Computed values

gas-phase reaction Hf(MeCp)2(CH3)2 + cyclo[OSiH2OSiH2OSiH2] → Hf(OSiH2OSiH2OSiH2(cyclo[C(CH3)CHCHCHCH]))(MeCp)(CH3)2, second reactant: a molecular model of a siloxane ring of three Si; surface modeled: silica / ωB97M-V//ωB97X-D3(BJ) (remark: not checked against measurements) / heat of reaction ΔH at 298 K: 59.7 kJ/mol / ΔG of reaction at 100 °C and 1 bar: 114.3 kJ/mol / ΔG of reaction at 200 °C and 1 bar: 130.5 kJ/mol / ΔG of reaction at 300 °C and 1 bar: 146.7 kJ/mol / ΔG of reaction at 400 °C and 1 bar: 162.8 kJ/mol
gas-phase reaction In(NH₂)Cl₂ + NH₃ → In(NH₂)₂Cl + HCl / PW6B95-D3(BJ)//ωB97X-D3(BJ) / heat of reaction ΔH at 298 K: 101.5 kJ/mol